Simulation summary

the gas-phase reaction CrO2Cl2 → CrOCl2 + O | a collision-limit estimate on ωB97M(2)//PBE0-D3(BJ) (remark: not checked against measurements; far from the other functionals) | log10 of an upper bound on the high-pressure rate constant in s⁻¹ (200 °C) -37.2 | log10 of an upper bound on the high-pressure rate constant in s⁻¹ (300 °C) -27.5 | log10 of an upper bound on the high-pressure rate constant in s⁻¹ (400 °C) -20.7
gas-phase reaction SeHCl → SeH + Cl | a collision-limit estimate on PBE0-D3(BJ) (remark: not checked against measurements) | log10 of an upper bound on the high-pressure rate constant in s⁻¹ (200 °C) -12.4 | log10 of an upper bound on the high-pressure rate constant in s⁻¹ (300 °C) -7.6 | log10 of an upper bound on the high-pressure rate constant in s⁻¹ (400 °C) -4.2
gas-phase reaction Si(CH2Ph)F3 → SiF3 + CH2Ph | a collision-limit estimate on ωB97M(2)//PBE0-D3(BJ) (remark: not checked against measurements) | log10 of an upper bound on the high-pressure rate constant in s⁻¹ (200 °C) -21.5 | log10 of an upper bound on the high-pressure rate constant in s⁻¹ (300 °C) -14.3 | log10 of an upper bound on the high-pressure rate constant in s⁻¹ (400 °C) -9.3
gas-phase reaction Ir(Me-amd)(CO)2 → Ir(Me-amd)(CO) + CO, Me-amd: N,N'-dimethylacetamidinato | a collision-limit estimate on PBE0-D3(BJ) (remark: not checked against measurements) | log10 of an upper bound on the high-pressure rate constant in s⁻¹ (200 °C) -13.9 | log10 of an upper bound on the high-pressure rate constant in s⁻¹ (300 °C) -8.2 | log10 of an upper bound on the high-pressure rate constant in s⁻¹ (400 °C) -4.3
gas-phase reaction RhCp(CO)(PF3) → RhCp(CO) + PF3 | a collision-limit estimate on PBE0-D3(BJ) (remark: not checked against measurements; a ground state's spin is unsure) | log10 of an upper bound on the high-pressure rate constant in s⁻¹ (200 °C) -7.2 | log10 of an upper bound on the high-pressure rate constant in s⁻¹ (300 °C) -2.6 | log10 of an upper bound on the high-pressure rate constant in s⁻¹ (400 °C) 0.6
gas-phase reaction BMe2(nBu) → BMe2 + nBu | a collision-limit estimate on ωB97M-V//PBE0-D3(BJ) (remark: not checked against measurements) | log10 of an upper bound on the high-pressure rate constant in s⁻¹ (200 °C) -27.0 | log10 of an upper bound on the high-pressure rate constant in s⁻¹ (300 °C) -18.7 | log10 of an upper bound on the high-pressure rate constant in s⁻¹ (400 °C) -12.9
gas-phase reaction ZnCl(OCH2CF3) → ZnCl + OCH2CF3 | a collision-limit estimate on ωB97M(2)//PBE0-D3(BJ) (remark: not checked against measurements) | log10 of an upper bound on the high-pressure rate constant in s⁻¹ (200 °C) -22.2 | log10 of an upper bound on the high-pressure rate constant in s⁻¹ (300 °C) -15.1 | log10 of an upper bound on the high-pressure rate constant in s⁻¹ (400 °C) -10.0
gas-phase reaction SiH3I → SiH2I + H | a collision-limit estimate on CCSD(T)//PBE0-D3(BJ) (remark: not checked against measurements) | log10 of an upper bound on the high-pressure rate constant in s⁻¹ (200 °C) -24.2 | log10 of an upper bound on the high-pressure rate constant in s⁻¹ (300 °C) -17.0 | log10 of an upper bound on the high-pressure rate constant in s⁻¹ (400 °C) -11.9
the gas-phase reaction SbPh3 → SbPh2 + Ph | a collision-limit estimate on CCSD(T)//PBE0-D3(BJ) (remark: not checked against measurements) | log10 of an upper bound on the high-pressure rate constant in s⁻¹ (200 °C) -12.0 | log10 of an upper bound on the high-pressure rate constant in s⁻¹ (300 °C) -6.3 | log10 of an upper bound on the high-pressure rate constant in s⁻¹ (400 °C) -2.4
gas-phase reaction CCl → C + Cl | a collision-limit estimate on PBE0-D3(BJ) (remark: not checked against measurements) | log10 of an upper bound on the high-pressure rate constant in s⁻¹ (200 °C) -31.1 | log10 of an upper bound on the high-pressure rate constant in s⁻¹ (300 °C) -23.0 | log10 of an upper bound on the high-pressure rate constant in s⁻¹ (400 °C) -17.3
the gas-phase reaction GeMe3(OH) → GeMe3 + OH | a collision-limit estimate on ωB97M(2)//PBE0-D3(BJ) (remark: not checked against measurements) | log10 of an upper bound on the high-pressure rate constant in s⁻¹ (200 °C) -32.2 | log10 of an upper bound on the high-pressure rate constant in s⁻¹ (300 °C) -23.5 | log10 of an upper bound on the high-pressure rate constant in s⁻¹ (400 °C) -17.5
the gas-phase reaction TeCl(SH) → TeCl + SH | a collision-limit estimate on r2SCAN-D4//PBE0-D3(BJ) (remark: not checked against measurements; spin-orbit coupling is treated only roughly) | log10 of an upper bound on the high-pressure rate constant in s⁻¹ (200 °C) -7.9 | log10 of an upper bound on the high-pressure rate constant in s⁻¹ (300 °C) -3.6 | log10 of an upper bound on the high-pressure rate constant in s⁻¹ (400 °C) -0.7
gas-phase reaction SiCl3(hmds) → SiCl3 + hmds, hmds: bis(trimethylsilyl)amido | a collision-limit estimate on ωB97M-V//PBE0-D3(BJ) (remark: not checked against measurements) | log10 of an upper bound on the high-pressure rate constant in s⁻¹ (200 °C) -31.4 | log10 of an upper bound on the high-pressure rate constant in s⁻¹ (300 °C) -22.2 | log10 of an upper bound on the high-pressure rate constant in s⁻¹ (400 °C) -15.8
gas-phase reaction Co(C2Me2)(CO)2(NO) → Co(C2Me2)(CO)(NO) + CO, C2Me2: 2-butyne | a collision-limit estimate on r2SCAN-D4//PBE0-D3(BJ) (remark: not checked against measurements; the functionals disagree widely; the program warned about an electronic state) | log10 of an upper bound on the high-pressure rate constant in s⁻¹ (200 °C) 6.3 | log10 of an upper bound on the high-pressure rate constant in s⁻¹ (300 °C) 8.2 | log10 of an upper bound on the high-pressure rate constant in s⁻¹ (400 °C) 9.5
the gas-phase reaction ZnCl(OMe) → Zn(OMe) + Cl | a collision-limit estimate on ωB97M-V//PBE0-D3(BJ) (remark: not checked against measurements) | log10 of an upper bound on the high-pressure rate constant in s⁻¹ (200 °C) -31.4 | log10 of an upper bound on the high-pressure rate constant in s⁻¹ (300 °C) -23.0 | log10 of an upper bound on the high-pressure rate constant in s⁻¹ (400 °C) -17.1
gas-phase reaction RhCp(CO)(PEt3) → RhCp(PEt3) + CO | a collision-limit estimate on CCSD(T)//PBE0-D3(BJ) (remark: not checked against measurements; a ground state's spin is unsure) | log10 of an upper bound on the high-pressure rate constant in s⁻¹ (200 °C) -8.6 | log10 of an upper bound on the high-pressure rate constant in s⁻¹ (300 °C) -4.0 | log10 of an upper bound on the high-pressure rate constant in s⁻¹ (400 °C) -0.7
gas-phase reaction TiCl3(NEtMe) → TiCl3 + NEtMe | a collision-limit estimate on r2SCAN-D4//PBE0-D3(BJ) (remark: not checked against measurements) | log10 of an upper bound on the high-pressure rate constant in s⁻¹ (200 °C) -14.6 | log10 of an upper bound on the high-pressure rate constant in s⁻¹ (300 °C) -8.7 | log10 of an upper bound on the high-pressure rate constant in s⁻¹ (400 °C) -4.6
the gas-phase reaction Mn(C5Me5)2 → Mn(C5Me5) + C5Me5 | a collision-limit estimate on ωB97M-V//PBE0-D3(BJ) (remark: not checked against measurements; the functionals disagree widely) | log10 of an upper bound on the high-pressure rate constant in s⁻¹ (200 °C) -13.5 | log10 of an upper bound on the high-pressure rate constant in s⁻¹ (300 °C) -7.3 | log10 of an upper bound on the high-pressure rate constant in s⁻¹ (400 °C) -2.9
the gas-phase reaction TaCl5(PMe3) → TaCl5 + PMe3 | a collision-limit estimate on ωB97M(2)//PBE0-D3(BJ) (remark: not checked against measurements) | log10 of an upper bound on the high-pressure rate constant in s⁻¹ (200 °C) 2.9 | log10 of an upper bound on the high-pressure rate constant in s⁻¹ (300 °C) 5.5 | log10 of an upper bound on the high-pressure rate constant in s⁻¹ (400 °C) 7.4
gas-phase reaction Ir(thd)(cod) → Ir(cod) + thd, cod: 1,5-cyclooctadiene, thd: 2,2,6,6-tetramethyl-3,5-heptanedionato | a collision-limit estimate on ωB97M-V//PBE0-D3(BJ) (remark: not checked against measurements) | log10 of an upper bound on the high-pressure rate constant in s⁻¹ (200 °C) -33.1 | log10 of an upper bound on the high-pressure rate constant in s⁻¹ (300 °C) -23.3 | log10 of an upper bound on the high-pressure rate constant in s⁻¹ (400 °C) -16.4
the gas-phase reaction CrCl → Cr + Cl | a collision-limit estimate on ωB97M-V//PBE0-D3(BJ) (remark: not checked against measurements) | log10 of an upper bound on the high-pressure rate constant in s⁻¹ (200 °C) -27.7 | log10 of an upper bound on the high-pressure rate constant in s⁻¹ (300 °C) -20.3 | log10 of an upper bound on the high-pressure rate constant in s⁻¹ (400 °C) -15.2
the gas-phase reaction GeHEt3 → GeEt3 + H | a collision-limit estimate on ωB97M-V//PBE0-D3(BJ) (remark: not checked against measurements) | log10 of an upper bound on the high-pressure rate constant in s⁻¹ (200 °C) -22.4 | log10 of an upper bound on the high-pressure rate constant in s⁻¹ (300 °C) -15.5 | log10 of an upper bound on the high-pressure rate constant in s⁻¹ (400 °C) -10.7
gas-phase reaction P(SMe)3 → P(SMe)2 + SMe | a collision-limit estimate on ωB97M-V//PBE0-D3(BJ) (remark: not checked against measurements) | log10 of an upper bound on the high-pressure rate constant in s⁻¹ (200 °C) -9.3 | log10 of an upper bound on the high-pressure rate constant in s⁻¹ (300 °C) -4.3 | log10 of an upper bound on the high-pressure rate constant in s⁻¹ (400 °C) -0.9
gas-phase reaction Si(NMe2)3(OMe) → Si(NMe2)2(OMe) + NMe2 | a collision-limit estimate on CCSD(T)//PBE0-D3(BJ) (remark: not checked against measurements) | log10 of an upper bound on the high-pressure rate constant in s⁻¹ (200 °C) -25.9 | log10 of an upper bound on the high-pressure rate constant in s⁻¹ (300 °C) -17.8 | log10 of an upper bound on the high-pressure rate constant in s⁻¹ (400 °C) -12.2